hybrid DFT (HSE06) predicts that Ge replacing P in VCsP2S7 [C2, No. 5] (1 in every 6 substituted) has an energy of substitution of 0.68 eV. DFT (r2SCAN) gives Zn replacing Sn in SnCu5 [F-43m, No. 216] (1 in every 4 substituted) an energy of substitution of 0.15 eV.